Computed values

intermetallic Ag5Zn (Pmmm) by LDA => formation energy -0.02 eV/atom
CaHfIrAl (F-43m) by PBEsol => formation energy -0.45 eV/atom